| formula | symmetry | system | theory | calculated VBM–CBM gap [eV] |
|---|---|---|---|---|
| AgCu2AuSn2 | I4mm, No. 107 | +3.6% shear strain between [110] and [001] | HISS+SOC | 0.0 |